Simulation summary

a 6-atom Ru cluster on Cu(100), unreacted with the surface by GGA-PBEsol (remark: the same calculation in r2SCAN+rVV10 missed its lab check) -> energy of the heaped or upright form less the flat-lying form 0.74 eV
O-adsorbed Al(111) (θ = 3.6 O/nm², initially adsorbate-free surface), 0.83 nm² cell by r²SCAN+rVV10 (remark: from a provisional projection) -> bond-averaged O–Al ICOHP for added O with 3-fold Al coordination in an fcc hollow -5.18 eV, mean ICOBI per O–Al bond for O adsorbed in an fcc hollow and coordinated to 3 Al 0.50